Computed values

We ran r2SCAN with half a core hole on an O atom (neighbours Ga at 1.87 Å (which has 4 O), Ga at 1.88 Å (4 O), In at 2.21 Å (5 O)) in amorphous InGaZnO4 (cooled at 3 K/ps) (defect-free, quenched sample 6, 1 eV broadening, energy scale calibrated to ZnO's measured peak) (remark: such values missed their lab check; a learned potential made the glass) and found that its onset of the O K-edge absorption (where the cross-section reaches 0.25 Mb) is 532.15 eV, its centroid of the O K-edge absorption (over 528 to 548 eV) is 538.87 eV, its peak energy of the O K-edge absorption (1st of 2 peaks) is 535.7 eV and its peak energy of the O K-edge absorption (2nd of 2 peaks) is 539.0 eV.
We ran r2SCAN with half a core hole on an O atom (of a hydroxyl; neighbours Ga at 1.88 Å (which has 5 O), Zn at 1.96 Å (4 O); H at 1.002 Å; 1.0 Å from the defect) at interstitial H (charge +1; as a hydroxyl; nearest metals Zn at 2.3 Å, Ga at 2.3 Å, Zn at 2.8 Å, Ga at 2.9 Å and Ga at 3.0 Å) in amorphous In-Ga-Zn oxide (In:Ga:Zn = 1:3:2) (1 eV broadening, energy scale calibrated to ZnO's measured peak) (remark: such values missed their lab check; a learned potential made the glass; includes a lasting rearrangement of the glass) and found that its onset of the O K-edge absorption (where the cross-section reaches 0.25 Mb) is 534.33 eV, its centroid of the O K-edge absorption (over 528 to 548 eV) is 540.21 eV and its peak energy of the O K-edge absorption (the only peak) is 540.6 eV.
We ran r2SCAN with a full core hole on an O atom (neighbours Ga at 1.84 Å (which has 4 O), Ga at 1.85 Å (5 O), Zn at 2.09 Å (4 O)) in amorphous Ga-Zn oxide (Ga:Zn = 2:1) (defect-free, quenched sample 4, 1 eV broadening, energy scale calibrated to ZnO's measured peak) (remark: such values missed their lab check; a learned potential made the glass) and found that its onset of the O K-edge absorption (where the cross-section reaches 0.25 Mb) is 532.46 eV, its centroid of the O K-edge absorption (over 528 to 548 eV) is 538.74 eV, its peak energy of the O K-edge absorption (1st of 3 peaks) is 535.2 eV, its peak energy of the O K-edge absorption (2nd of 3 peaks) is 539.4 eV and its peak energy of the O K-edge absorption (3rd of 3 peaks) is 545.5 eV.
When an O atom (neighbours Ga at 1.85 Å (which has 4 O), Ga at 1.88 Å (4 O), Ga at 2.00 Å (5 O)) in amorphous In-Ga-Zn oxide (In:Ga:Zn = 2:3:1) (defect-free, quenched sample 6, 1 eV broadening, energy scale calibrated to ZnO's measured peak) is calculated with r2SCAN with half a core hole (remark: such values missed their lab check; a learned potential made the glass), the onset of the O K-edge absorption (where the cross-section reaches 0.25 Mb) is 532.82 eV, the centroid of the O K-edge absorption (over 528 to 548 eV) is 539.08 eV and the peak energy of the O K-edge absorption (the only peak) is 538.2 eV.
We ran LAK with a full core hole on r2SCAN geometries on an O atom (neighbours Zn at 1.93 Å (which has 4 O), Zn at 1.94 Å (4 O), Ga at 2.02 Å (5 O), In at 2.25 Å (6 O)) in amorphous In-Ga-Zn oxide (In:Ga:Zn = 5:1:6) (defect-free, quenched sample 6, 1 eV broadening, energy scale calibrated to ZnO's measured peak) (remark: such values missed their lab check; a learned potential made the glass) and found that its onset of the O K-edge absorption (where the cross-section reaches 0.25 Mb) is 532.18 eV, its centroid of the O K-edge absorption (over 528 to 548 eV) is 538.56 eV, its peak energy of the O K-edge absorption (1st of 2 peaks) is 534.8 eV and its peak energy of the O K-edge absorption (2nd of 2 peaks) is 537.5 eV.
When an O atom (neighbours Ga at 1.81 Å (which has 5 O), Ga at 1.91 Å (5 O), Zn at 1.94 Å (5 O)) in a-InGaZnO (In:Ga:Zn = 1:4:1) (defect-free, melt-quenched sample 4, broadened by 1 eV, energy scale aligned to the experimental peak of ZnO) is calculated with r2SCAN with a full core hole (remark: such values missed their lab check; a learned potential made the glass), the onset of the O K-edge absorption (where the cross-section reaches 0.25 Mb) is 532.65 eV, the centroid of the O K-edge absorption (over 528 to 548 eV) is 538.61 eV, the peak energy of the O K-edge absorption (1st of 3 peaks) is 534.0 eV, the peak energy of the O K-edge absorption (2nd of 3 peaks) is 537.0 eV and the peak energy of the O K-edge absorption (3rd of 3 peaks) is 540.5 eV.
We ran r2SCAN with a full core hole on an O atom (of a hydroxyl; neighbours In at 2.23 Å (which has 6 O), In at 2.24 Å (6 O), Zn at 2.34 Å (6 O); H at 0.974 Å; 0.97 Å from the defect) at interstitial H (charge +1; as a hydroxyl; nearest metals In at 2.4 Å, Zn at 2.5 Å, Zn at 2.6 Å, In at 2.6 Å and In at 2.6 Å) in a-InGaZnO (In:Ga:Zn = 3:1:1) (1 eV line broadening, absolute energy scale set by the measured peak of ZnO) (remark: such values missed their lab check; a learned potential made the glass) and found that its onset of the O K-edge absorption (where the cross-section reaches 0.25 Mb) is 533.09 eV, its centroid of the O K-edge absorption (over 528 to 548 eV) is 539.28 eV, its peak energy of the O K-edge absorption (1st of 2 peaks) is 534.9 eV and its peak energy of the O K-edge absorption (2nd of 2 peaks) is 539.8 eV.
We ran LAK with a full core hole on r2SCAN geometries on an O atom (neighbours In at 2.08 Å (which has 6 O), In at 2.11 Å (6 O), In at 2.14 Å (5 O), In at 2.32 Å (6 O)) in amorphous In-Ga oxide (In:Ga = 2:1) (defect-free, quenched sample 2, 1 eV broadening, energy scale calibrated to ZnO's measured peak) (remark: such values missed their lab check; a learned potential made the glass) and found that its onset of the O K-edge absorption (where the cross-section reaches 0.25 Mb) is 531.88 eV, its centroid of the O K-edge absorption (over 528 to 548 eV) is 538.53 eV, its peak energy of the O K-edge absorption (1st of 3 peaks) is 533.3 eV, its peak energy of the O K-edge absorption (2nd of 3 peaks) is 535.6 eV and its peak energy of the O K-edge absorption (3rd of 3 peaks) is 540.1 eV.
When an O atom (neighbours Ga at 1.83 Å (which has 4 O), Zn at 1.93 Å (4 O), Ga at 2.04 Å (5 O)) in amorphous Ga-Zn oxide (Ga:Zn = 1:1) (defect-free, quenched sample 7, 1 eV broadening, energy scale calibrated to ZnO's measured peak) is calculated with r2SCAN with half a core hole (remark: such values missed their lab check; a learned potential made the glass), the onset of the O K-edge absorption (where the cross-section reaches 0.25 Mb) is 532.21 eV, the centroid of the O K-edge absorption (over 528 to 548 eV) is 539.05 eV, the peak energy of the O K-edge absorption (1st of 3 peaks) is 534.4 eV, the peak energy of the O K-edge absorption (2nd of 3 peaks) is 535.8 eV and the peak energy of the O K-edge absorption (3rd of 3 peaks) is 541.0 eV.
When an O atom (neighbours Zn at 1.94 Å (which has 4 O), Zn at 1.98 Å (4 O), Zn at 2.00 Å (4 O), In at 2.16 Å (6 O)) in amorphous In-Zn oxide (In:Zn = 1:2) (defect-free, quenched sample 3, 1 eV broadening, energy scale calibrated to ZnO's measured peak) is calculated with r2SCAN with a full core hole (remark: such values missed their lab check; a learned potential made the glass), the onset of the O K-edge absorption (where the cross-section reaches 0.25 Mb) is 532.29 eV, the centroid of the O K-edge absorption (over 528 to 548 eV) is 538.75 eV, the peak energy of the O K-edge absorption (1st of 3 peaks) is 534.2 eV, the peak energy of the O K-edge absorption (2nd of 3 peaks) is 537.6 eV and the peak energy of the O K-edge absorption (3rd of 3 peaks) is 545.3 eV.
We ran r2SCAN with half a core hole on an O atom (neighbours Ga at 1.82 Å (which has 4 O), Ga at 1.93 Å (5 O), Ga at 1.95 Å (5 O)) in amorphous form of Ga2O3 (defect-free, melt-quenched sample 8, broadened by 1 eV, energy scale aligned to the experimental peak of ZnO) (remark: such values missed their lab check; a learned potential made the glass) and found that its onset of the O K-edge absorption (where the cross-section reaches 0.25 Mb) is 532.62 eV, its centroid of the O K-edge absorption (over 528 to 548 eV) is 539.51 eV, its peak energy of the O K-edge absorption (1st of 4 peaks) is 536.0 eV, its peak energy of the O K-edge absorption (2nd of 4 peaks) is 539.4 eV, its peak energy of the O K-edge absorption (3rd of 4 peaks) is 542.4 eV and its peak energy of the O K-edge absorption (4th of 4 peaks) is 543.8 eV.
When an O atom (of a hydroxyl; neighbours Ga at 1.87 Å (which has 5 O), In at 2.19 Å (6 O); H at 1.040 Å; 1.04 Å from the defect) at interstitial H (charge +1; as a hydroxyl; nearest metals Ga at 2.3 Å, Ga at 2.5 Å, In at 2.5 Å, Ga at 2.6 Å and Ga at 3.0 Å) in amorphous In-Ga-O with In:Ga = 1:5 (1 eV line broadening, absolute energy scale set by the measured peak of ZnO) is calculated with LAK with a full core hole on r2SCAN geometries (remark: such values missed their lab check; a learned potential made the glass), the onset of the O K-edge absorption (where the cross-section reaches 0.25 Mb) is 533.32 eV, the centroid of the O K-edge absorption (over 528 to 548 eV) is 539.84 eV, the peak energy of the O K-edge absorption (1st of 4 peaks) is 534.9 eV, the peak energy of the O K-edge absorption (2nd of 4 peaks) is 538.8 eV, the peak energy of the O K-edge absorption (3rd of 4 peaks) is 540.6 eV and the peak energy of the O K-edge absorption (4th of 4 peaks) is 545.5 eV.
When an O atom (neighbours Ga at 1.83 Å (which has 4 O), Ga at 1.86 Å (4 O), In at 2.17 Å (5 O); 2.64 Å from the defect) at an O vacancy (charge 0; the missing O was bonded to 2 In and 2 Ga; nearest metals Ga at 1.5 Å, In at 1.8 Å, In at 2.2 Å, Ga at 2.5 Å and Ga at 3.7 Å) in amorphous In-Ga oxide (In:Ga = 1:2) (1 eV broadening, energy scale calibrated to ZnO's measured peak) is calculated with r2SCAN with a full core hole (remark: such values missed their lab check; a learned potential made the glass), the onset of the O K-edge absorption (where the cross-section reaches 0.25 Mb) is 532.55 eV, the centroid of the O K-edge absorption (over 528 to 548 eV) is 538.36 eV, the peak energy of the O K-edge absorption (1st of 2 peaks) is 534.1 eV and the peak energy of the O K-edge absorption (2nd of 2 peaks) is 535.6 eV.
We ran LAK with a full core hole on r2SCAN geometries on an O atom (neighbours Zn at 1.87 Å (which has 4 O), Ga at 1.90 Å (3 O), In at 2.04 Å (5 O); 3.27 Å from the defect) at an O vacancy (charge 0; the missing O was bonded to 2 Ga and 1 Zn; nearest metals Zn at 1.6 Å, Ga at 1.7 Å, Ga at 2.3 Å, Ga at 2.8 Å and Zn at 3.7 Å) in a-InGaZnO (In:Ga:Zn = 1:2:1) (1 eV line broadening, absolute energy scale set by the measured peak of ZnO) (remark: such values missed their lab check; a learned potential made the glass) and found that its onset of the O K-edge absorption (where the cross-section reaches 0.25 Mb) is 531.89 eV, its centroid of the O K-edge absorption (over 528 to 548 eV) is 538.62 eV, its peak energy of the O K-edge absorption (1st of 3 peaks) is 533.8 eV, its peak energy of the O K-edge absorption (2nd of 3 peaks) is 537.5 eV and its peak energy of the O K-edge absorption (3rd of 3 peaks) is 544.8 eV.
We ran r2SCAN with a full core hole on an O atom (of a hydroxyl; neighbours In at 2.12 Å (which has 6 O), In at 2.26 Å (6 O); H at 0.976 Å; 0.98 Å from the defect) at interstitial H (charge +1; as a hydroxyl; nearest metals Ga at 2.5 Å, In at 2.6 Å, In at 2.7 Å, In at 2.8 Å and In at 2.8 Å) in a-InGaZnO (In:Ga:Zn = 3:2:1) (1 eV line broadening, absolute energy scale set by the measured peak of ZnO) (remark: such values missed their lab check; a learned potential made the glass) and found that its onset of the O K-edge absorption (where the cross-section reaches 0.25 Mb) is 533.48 eV, its centroid of the O K-edge absorption (over 528 to 548 eV) is 539.36 eV, its peak energy of the O K-edge absorption (1st of 3 peaks) is 536.4 eV, its peak energy of the O K-edge absorption (2nd of 3 peaks) is 539.6 eV and its peak energy of the O K-edge absorption (3rd of 3 peaks) is 546.4 eV.
When an O atom (neighbours Ga at 1.88 Å (which has 4 O), Ga at 1.89 Å (4 O), In at 2.23 Å (6 O)) in amorphous In-Ga oxide (In:Ga = 3:1) (defect-free, quenched sample 5, 1 eV broadening, energy scale calibrated to ZnO's measured peak) is calculated with r2SCAN with a full core hole (remark: such values missed their lab check; a learned potential made the glass), the onset of the O K-edge absorption (where the cross-section reaches 0.25 Mb) is 532.43 eV, the centroid of the O K-edge absorption (over 528 to 548 eV) is 538.50 eV and the peak energy of the O K-edge absorption (the only peak) is 534.7 eV.
When an O atom (of a hydroxyl; neighbours Zn at 1.99 Å (which has 4 O), Zn at 2.15 Å (4 O), Zn at 2.18 Å (5 O); H at 0.997 Å; 1.0 Å from the defect) at interstitial H (charge +1; as a hydroxyl; nearest metals Zn at 2.2 Å, Zn at 2.4 Å, Zn at 2.6 Å, Zn at 2.7 Å and In at 2.8 Å) in amorphous In-Zn-O with In:Zn = 1:5 (1 eV line broadening, absolute energy scale set by the measured peak of ZnO) is calculated with r2SCAN with half a core hole (remark: such values missed their lab check; a learned potential made the glass), the onset of the O K-edge absorption (where the cross-section reaches 0.25 Mb) is 533.68 eV, the centroid of the O K-edge absorption (over 528 to 548 eV) is 539.91 eV, the peak energy of the O K-edge absorption (1st of 2 peaks) is 537.0 eV and the peak energy of the O K-edge absorption (2nd of 2 peaks) is 539.9 eV.
We ran LAK with a full core hole on r2SCAN geometries on an O atom (neighbours Zn at 2.11 Å (which has 5 O), Zn at 2.16 Å (4 O), In at 2.17 Å (5 O), In at 2.18 Å (3 O); 2.62 Å from the defect) at an O vacancy (charge 0; the missing O was bonded to 2 In and 1 Zn; nearest metals In at 1.2 Å, In at 2.1 Å, Zn at 2.2 Å, Zn at 3.1 Å and In at 3.4 Å) in amorphous In-Zn-O with In:Zn = 5:1 (1 eV line broadening, absolute energy scale set by the measured peak of ZnO) (remark: such values missed their lab check; a learned potential made the glass) and found that its onset of the O K-edge absorption (where the cross-section reaches 0.25 Mb) is 531.03 eV, its centroid of the O K-edge absorption (over 528 to 548 eV) is 538.33 eV, its peak energy of the O K-edge absorption (1st of 4 peaks) is 532.1 eV, its peak energy of the O K-edge absorption (2nd of 4 peaks) is 535.1 eV, its peak energy of the O K-edge absorption (3rd of 4 peaks) is 540.9 eV and its peak energy of the O K-edge absorption (4th of 4 peaks) is 545.0 eV.
We ran r2SCAN with half a core hole on an O atom (neighbours Ga at 1.88 Å (which has 5 O), Ga at 2.01 Å (5 O), Zn at 2.02 Å (4 O), Zn at 2.30 Å (4 O)) in amorphous Ga-Zn-O with Ga:Zn = 5:1 (defect-free, melt-quenched sample 5, broadened by 1 eV, energy scale aligned to the experimental peak of ZnO) (remark: such values missed their lab check; a learned potential made the glass) and found that its onset of the O K-edge absorption (where the cross-section reaches 0.25 Mb) is 532.45 eV, its centroid of the O K-edge absorption (over 528 to 548 eV) is 539.00 eV, its peak energy of the O K-edge absorption (1st of 3 peaks) is 534.3 eV, its peak energy of the O K-edge absorption (2nd of 3 peaks) is 538.7 eV and its peak energy of the O K-edge absorption (3rd of 3 peaks) is 541.5 eV.
We ran r2SCAN with a full core hole on an O atom (neighbours In at 2.13 Å (which has 6 O), In at 2.13 Å (4 O), In at 2.17 Å (5 O), In at 2.39 Å (6 O); 2.36 Å from the defect) at an O vacancy (charge 0; the missing O was bonded to 3 In; nearest metals In at 1.6 Å, In at 2.0 Å, In at 2.1 Å, Zn at 3.6 Å and Zn at 3.6 Å) in amorphous In-Zn-O with In:Zn = 2:1 (1 eV line broadening, absolute energy scale set by the measured peak of ZnO) (remark: such values missed their lab check; a learned potential made the glass) and found that its onset of the O K-edge absorption (where the cross-section reaches 0.25 Mb) is 530.73 eV, its centroid of the O K-edge absorption (over 528 to 548 eV) is 538.09 eV, its peak energy of the O K-edge absorption (1st of 2 peaks) is 534.2 eV and its peak energy of the O K-edge absorption (2nd of 2 peaks) is 538.7 eV.